Computed values

thermal-mode ALD of Mo₃Si, step 1 MoF₅, step 2 SiCl₄, step 3 H₂, on the Si-terminated Mo₃Si(110) growth surface, doses: 10 Pa for 2 s then 100 Pa for 10 s then 100 Pa for 10 s, with 5 s purges by a mean-field microkinetic model on r2SCAN+rVV10//rev-vdW-DF2 (worse than guessing on published processes) (remark: this model missed its lab check; growth from the precursor alone may be false; saturation is unsure, as dense layers rebuild the surface; no growth of Mo3Si; that may be false, as this functional puts deposition too far uphill; not yet steady) -> net growth per cycle (GPC) of Mo at 100 °C 0.11 atoms/nm², net growth per cycle (GPC) of Si at 100 °C 0.00 atoms/nm²
molybdenum thermal ALD on the Mo(110) surface by alternating MoOCl₃ and CH₃CH₂OH pulses, doses: 10 Pa for 2 s then 100 Pa for 10 s, with 5 s purges by a mean-field microkinetic model on rev-vdW-DF2 (worse than guessing on published processes) (remark: this model missed its lab check; saturation is unsure, as dense layers rebuild the surface; no growth of Mo; that may be false, as this functional puts deposition too far uphill) -> net growth per cycle (GPC) of Mo at 100 °C 0.00 atoms/nm²
thermal ALD of MoSi2 on Si-terminated tetragonal MoSi2(112) from MoOCl4, then SiH4, then H2, doses: 10 Pa for 2 s then 100 Pa for 10 s then 100 Pa for 10 s, with 5 s purges by a mean-field microkinetic model on RPBE//rev-vdW-DF2 (worse than guessing on published processes) (remark: this model missed its lab check; some by-products' volatility is assumed; saturation is unsure, as dense layers rebuild the surface; etching; that may be false, as this functional puts deposition too far uphill; the amount may depend on the film's assumed reach; etching may be this functional's error) -> net growth per cycle (GPC) of Mo at 300 °C -5.0 atoms/nm², net growth per cycle (GPC) of Si at 300 °C -10 atoms/nm², net growth per cycle (GPC) of Mo at 400 °C -5.0 atoms/nm², net growth per cycle (GPC) of Si at 400 °C -10 atoms/nm²